Formula	Theory	Remark	Result
orthorhombic Sr₃GeO(100) deposited on cubic BaZrO₃(110)	r2SCAN+rVV10	-	work of separation per unit area 0.79 J/m²; shortest nearest-neighbour distance across the interface 2.33 Å; interface dipole -0.38 eV
ZnO(11−20) (wurtzite type)/Ni(111) interface	r2SCAN+rVV10	this method failed a lab check: a work of adhesion's change between two substrates	interface separation energy 1.76 J/m²; work of adhesion Wad (at most 2γ_metal) 1.76 J/m²; equilibrium contact angle 107 deg
γ′-Cu₃Al(001) deposited on trigonal Ge₂Sb₂Te₅(0001)	r2SCAN+rVV10	this method failed a lab check: work of separation	work of separation per unit area 0.85 J/m²
cubic SnTe(111) deposited on trigonal Se(10-10)	r2SCAN+rVV10	-	work of separation per unit area 0.35 J/m²; shortest nearest-neighbour distance across the interface 2.79 Å; interface dipole -0.41 eV
tetragonal Bi₂O₂Se(103) deposited on orthorhombic Sb₂Se₃(101)	r2SCAN+rVV10	-	work of separation per unit area 0.50 J/m²; shortest nearest-neighbour distance across the interface 2.68 Å; interface dipole -0.49 eV
Sr₂TiO₄(001) (K2NiF4 type)/Mo(110) interface	r2SCAN+rVV10	this method failed a lab check: a work of adhesion's change between two substrates	interface separation energy 1.25 J/m²; work of adhesion Wad (at most 2γ_metal) 1.25 J/m²; equilibrium contact angle 129 deg
hexagonal InN(10-10) deposited on orthorhombic InVO₄(011)	r2SCAN+rVV10	-	work of separation per unit area 0.98 J/m²; shortest nearest-neighbour distance across the interface 2.20 Å; interface dipole -0.10 eV
Nb₂O₅(111) (B-type pentoxide type)/In(101) interface	r2SCAN+rVV10	this method failed a lab check: a work of adhesion's change between two substrates	interface separation energy 0.49 J/m²; work of adhesion Wad (at most 2γ_metal) 0.49 J/m²; equilibrium contact angle 93 deg